Calculated properties

LiLuO2 [Cm] was studied in r2SCAN, where its total magnetic moment per atom equals 0.00 μB per atom.
Nb₉Ni₄Ge [No. 140] was studied in r2SCAN, where its total magnetic moment per atom equals 0.00 μB per atom.
CsLa2I5 [C2/m] was studied in r²SCAN+rVV10, where its total magnetic moment per atom equals 0.00 μB per atom.
Ta₃SI₄Br₃ [No. 156] was studied in r²SCAN+D3, where its total magnetic moment per atom equals 0.00 μB per atom.
Within r²SCAN+rVV10, SnV₂O₅ [No. 59] is found to have a total magnetic moment per atom of 0.00 μB per atom.
Li₃BN₂ [No. 136] was studied in PBE, where its total magnetic moment per atom equals 0.00 μB per atom.
Within HSE06, Li2LuYTe4 [R-3m] is found to have a total magnetic moment per atom of 0.00 μB per atom.
Within r2SCAN, LaPtAg [No. 62] is found to have a total magnetic moment per atom of 0.00 μB per atom.
SrNiRh [No. 74] was studied in r2SCAN, where its total magnetic moment per atom equals 0.17 μB per atom.
WMoOBr₇ [No. 1] was studied in r²SCAN+rVV10, where its total magnetic moment per atom equals 0.00 μB per atom.
Within r2SCAN, Ba5Fe11O20(BO3) [P1] is found to have a total magnetic moment per atom of 0.12 μB per atom.
Within r2SCAN, LaB2N3 [P6/mmm] is found to have a total magnetic moment per atom of 0.00 μB per atom.
AuIn2 [P63/mmc] was studied in r2SCAN, where its total magnetic moment per atom equals 0.00 μB per atom.
Within r²SCANh, ordered Mg₀.₅Hg₀.₅O [No. 166] is found to have a total magnetic moment per atom of 0.00 μB per atom.
LiIrB [No. 194] was studied in r2SCAN, where its total magnetic moment per atom equals 0.00 μB per atom.
K₃O(N₃) [No. 127] was studied in r²SCAN+rVV10, where its total magnetic moment per atom equals 0.00 μB per atom.